DFT results

Crystal  Symmetry  System  Functional  Remark  Result
Pt₂In₃  No. 164  hafnium dopant on an indium site (6-fold site), 1 in 18  HSE  -  average DOS within approximately ±0.4 eV of the Fermi level 0.233 states/eV per atom
K₂TiSnO₆  No. 99  zirconium dopant on a titanium site, 1 in 4  r²SCAN  doubtful  average DOS within approximately ±0.4 eV of the Fermi level 0.446 states/eV per atom; net spin magnetic moment per cell 8 Bohr magnetons; largest local spin magnetic moment μ_spin 0.582 Bohr magnetons
L12 TiAl₃  No. 221  magnesium dopant on a titanium site, 1 in 8  r2SCAN+SOC  -  average DOS within approximately ±0.4 eV of the Fermi level 0.496 states/eV per atom
NbWMn₄  No. 216  -  HSE  -  average DOS within approximately ±0.4 eV of the Fermi level 0.582 states/eV per atom; spin polarization near the Fermi level 48.03 %; largest local spin magnetic moment μ_spin 3.902 Bohr magnetons